| formula | system | functional | remark | quadrupole coupling C_Q of ¹⁷O [MHz] |
|---|---|---|---|---|
| amorphous InGaZnO4 of low density (4.75 g/cm³) | O atom (bonded to 3 In at 2.09 to 2.14 Å), defect-free, quenched sample 8 | HSE06 on r2SCAN geometries | such values missed their lab check; a learned potential made the glass | 5.83 |